Computed values

DFT-PBEsol run on SrInGe in Pnma, uniaxial strain ε = +1% along [100] finished: longest distance from Sr to its first shell of neighbours = 3.775 Å, mean transverse strain = -0.188 %
DFT-PBE run on SrI₂ in Pnma finished: longest distance from Sr to its first shell of neighbours = 3.510 Å
DFT-PBEsol run on ordered Ba₀.₇₅Sr₀.₂₅SnO₃ in Pmm2, uniaxial strain ε = +2.4% along [100] finished: longest distance from Sr to its first shell of neighbours = 3.198 Å, mean transverse strain = -0.535 %
DFT-PBEsol run on Sr₆Ru₂ZnO₁₂ in C2/m, +2.4% (001) biaxial strain finished: longest distance from Sr to its first shell of neighbours = 2.958 Å, strain normal to the (001) plane = -1.774 %
DFT-PBE run on Ba₂SrTi₃O₉ in Pm, -0.8% (001) biaxial strain finished: longest distance from Sr to its first shell of neighbours = 3.035 Å, strain normal to the (001) plane = 1.410 %
DFT-PBE run on BaSrTi2O6 in Amm2, +1.5% uniaxial strain along [001] finished: longest distance from Sr to its first shell of neighbours = 3.120 Å, mean transverse strain = -0.325 %
DFT-PBEsol run on BaSrRu2O6 in Amm2, -1.2% biaxial strain in the (001) plane finished: longest distance from Sr to its first shell of neighbours = 2.573 Å, strain normal to the (001) plane = 1.224 %
DFT-r2SCAN run on ordered Ba₀.₅Sr₀.₅ZrO₃ in Imm2, under 8 GPa finished: longest distance from Sr to its first shell of neighbours = 2.617 Å, change in volume = -4.465 %
DFT (LDA) run on SrPbTiSnO6 in Pmm2, -1.5% biaxial strain in the (001) plane finished: longest distance from Sr to its first shell of neighbours = 3.000 Å, strain normal to the (001) plane = 1.425 %
DFT-PBEsol run on SrHfBi₂Sb₂ in Aem2, +3% (100) biaxial strain finished: longest distance from Sr to its first shell of neighbours = 3.538 Å, strain normal to the (100) plane = -2.851 %